the reaction Rh(acac)2* → Rh(CH3C(O)CC(CH3)O)(acac)* + H* on Al/Rh-terminated RhAl(110) (acac: acetylacetonate) was studied in r²SCAN+rVV10//rev-vdW-DF2 (remark: the same calculation in rev-vdW-DF2 missed its lab check; the barrier may be far too high, as the path may not begin at the reactant's lowest pose), where its intrinsic activation energy of the surface step, from the adsorbed reactant equals 1.09 eV.
Within RPBE//rev-vdW-DF2, the reaction SiHCH3* → SiCH3* + H* on Si-terminated C54-TiSi2(111) is found to have an intrinsic activation energy of the surface step, from the adsorbed reactant of 0.54 eV.
the dissociation of adsorbed CH₂NH₂ into adsorbed CH₂ and NH₂ on the Si-terminated (112) surface of tetragonal MoSi₂ was studied in rev-vdW-DF2 (remark: this method missed its lab check), where its intrinsic activation energy of the surface step, from the adsorbed reactant equals 1.01 eV.
Within optB88-vdW//rev-vdW-DF2, H atom transfer from adsorbed AlH(CH₃)₂F to the Al-terminated RuAl(100) surface, leaving Al(CH₃)₂F* (remark: the same calculation in rev-vdW-DF2 missed its lab check; only an estimate, as no saddle converged) is found to have an intrinsic activation energy of the surface step, from the adsorbed reactant of 0.68 eV.
the reaction MoH2Cp2* → MoH2(Cp)* + (Cp)* on Mo(110) precovered with 6.8 O per nm² (slab cell with a surface area of 1.75 nm²) was studied in optB88-vdW//rev-vdW-DF2 (remark: the same calculation in rev-vdW-DF2 missed its lab check on clean surfaces' barriers), where its intrinsic activation energy of the surface step, from the adsorbed reactant equals 0.11 eV and its apparent activation energy relative to the gas-phase reactant equals -2.78 eV.
Within r²SCAN+rVV10//rev-vdW-DF2, CH₃C(CH)OH* dissociation to CH₂C(CH)OH* + H* at the (111) surface of rhodium (remark: the same calculation in rev-vdW-DF2 missed its lab check; the slab's lower magnetic state isn't used) is found to have an intrinsic activation energy of the surface step, from the adsorbed reactant of 0.62 eV.
Within rev-vdW-DF2, *Al(C₂H₅)₃ decomposition to *Al(C₂H₅)₂ + *C₂H₅ over the Al-terminated (001) facet of θ-phase CuAl₂ with C₂H₅ preadsorbed at 4.1 nm⁻² (slab cell with a surface area of 1.46 nm²) (remark: this method missed its lab check on clean surfaces' barriers; the surface itself rearranges; the layer rearranges into a higher form than its reference, and a lower one may exist; getting through the layer probably has a higher barrier) is found to have an intrinsic activation energy of the surface step, from the adsorbed reactant of 0.20 eV.
CHCHO* dissociation to C₂H₂* + O* at the (111) surface of platinum was studied in r²SCAN+rVV10//rev-vdW-DF2 (remark: the same calculation in rev-vdW-DF2 missed its lab check), where its intrinsic activation energy of the surface step, from the adsorbed reactant equals 1.70 eV.
the dissociation of adsorbed PH into adsorbed H and P on Al/Ni-terminated NiAl(110) was studied in optB88-vdW//rev-vdW-DF2 (remark: the same calculation in rev-vdW-DF2 missed its lab check), where its intrinsic activation energy of the surface step, from the adsorbed reactant equals 0.36 eV.
Within r²SCAN+rVV10//rev-vdW-DF2, H atom transfer from adsorbed CH₃CHCH₂ to the Si-terminated NiSi₂(111) surface, leaving CH₂CHCH₂* (remark: the same calculation in rev-vdW-DF2 missed its lab check) is found to have an intrinsic activation energy of the surface step, from the adsorbed reactant of 0.85 eV and an apparent activation energy relative to the gas-phase reactant of -0.38 eV.
the reaction Ni(Me-amd)* → Ni(CH3NC(CH3)NCH2)* + H* on Ni/Si-terminated NiSi(111) (Me-amd: N,N'-dimethylacetamidinate) was studied in rev-vdW-DF2 (remark: this method missed its lab check; the barrier may be too low, as DFT didn't follow the whole path), where its intrinsic activation energy of the surface step, from the adsorbed reactant equals 1.35 eV.
Within r²SCAN+rVV10//rev-vdW-DF2, the reaction CCCC* → CCC* + C* on Si-terminated MnP-type RhSi(011) (axes b < a < c) (remark: the same calculation in rev-vdW-DF2 missed its lab check) is found to have an intrinsic activation energy of the surface step, from the adsorbed reactant of 2.25 eV.
Within rev-vdW-DF2, the reaction Ru(EtCp)(dmpd)* → Ru(EtCp)* + dmpd* on Ru(10-15) precovered with 11.8 H per nm² (1.69 nm² cell, dmpd: 2,4-dimethylpentadienyl) (remark: this method missed its lab check on clean surfaces' barriers) is found to have an intrinsic activation energy of the surface step, from the adsorbed reactant of 0.43 eV, an apparent activation energy relative to the gas-phase reactant of -2.37 eV and an ETS(covered) − ETS(clean), both relative to the gas phase of 1.18 eV.
Within rev-vdW-DF2, the reaction CH3NH2* → CH2NH2* + H* on Ru/Si-terminated CsCl-type RuSi(110) (remark: this method missed its lab check) is found to have an intrinsic activation energy of the surface step, from the adsorbed reactant of 1.22 eV and an apparent activation energy relative to the gas-phase reactant of 0.05 eV.
Within RPBE//rev-vdW-DF2, δ-Ni₂Si(100) (axes b < a < c), Ni-terminated: cyclo[C(CH₂CH₃)(SiI)CHCHCHCH]* → cyclo[C(CH₂CH₃)(Si)CHCHCHCH]* + I* is found to have an intrinsic activation energy of the surface step, from the adsorbed reactant of 0.02 eV.
Within RPBE//rev-vdW-DF2, the SiH₂CH₃* fragmentation step giving CH₃* + SiH₂* on a CoSi(100) slab with an Co/Si mixed termination is found to have an intrinsic activation energy of the surface step, from the adsorbed reactant of 0.99 eV.